Calculations on As-vacancy defect near the interface between HfO₂ and GaAs(110) (7.1 Å into the GaAs from interface 1, the upper (110) face of GaAs against HfO2, at a site bonded to 4 Ga) with r²SCAN (remark: one site in one model; the defect moves or rebonds away from this site; the same calculation in HSE06 missed its lab check) yield a defect transition level (-1/-3) above EV of GaAs of 0.70 eV.